Calculated properties

r2SCAN predicts that MnThN$_{2}$ in P4/mmm, No. 123 has a magnetization M of 0.00 μB/atom.

r²SCAN+U gives KTiF$_{4}$ in Amm2, No. 38 a magnetization M of 0.00 μB/atom.

r2SCAN predicts that ZnMnS2 in P-4m2 has a magnetization M of 0.00 μB/atom.

r2SCAN gives PbBiO2I in Cmcm a magnetization M of 0.00 μB/atom.

r2SCAN predicts that GdFe$_{4}$Be$_{2}$Al$_{6}$ in Immm, No. 71 has a magnetization M of 0.06 μB/atom.

r²SCAN+rVV10 predicts that BaNiSi$_{2}$O$_{6}$ in I4/mmm, No. 139 has a magnetization M of 0.00 μB/atom.

r²SCAN+rVV10 predicts that Rb$_{2}$NaGdCl$_{6}$ in P4/mnc, No. 128 (remark: the magnetic order is undecided) has a magnetization M of 0.70 μB/atom.

LDA predicts that CeN in Fm-3m has a magnetization M of 0.00 μB/atom.

r²SCAN+rVV10 predicts that NbMoTe$_{3}$I in P3m1, No. 156 has a magnetization M of 0.00 μB/atom.

r²SCAN+rVV10 predicts that Cu$_{2}$SnTe$_{3}$ in Cc, No. 9 has a magnetization M of 0.00 μB/atom.

PBE predicts that K4PdSn4 in F-43m has a magnetization M of 0.00 μB/atom.

r2SCAN gives metaboric acid (HBO$_{2}$) in Cc, No. 9 a magnetization M of 0.00 μB/atom.